Within HSE06+D3(BJ), an O dangling bond (backed by two Hf) with added H near the interface of amorphous HfO2 on monolayer MoS2 (1.2 Å into the amorphous HfO2 from interface 1) (remark: one site in one model; a lower structure may be missing; not checked against measurements) is found to have a binding energy (positive if bound) relative to interstitial H 5.4 Å into the amorphous HfO2 (Fermi level at the VBM of monolayer MoS2) of -0.19 eV, a binding energy (positive if bound) relative to interstitial H 5.4 Å into the amorphous HfO2 (Fermi level at mid-gap of monolayer MoS2) of 0.39 eV and a binding energy (positive if bound) relative to interstitial H 5.4 Å into the amorphous HfO2 (Fermi level at the CBM of monolayer MoS2) of 0.39 eV.